{"formula": "gaseous Bi(OMe)⁻", "case": "anion of: methoxobismuth", "xc": "ωB97M-V//ωB97X-D3(BJ)", "ground-state spin multiplicity": 2}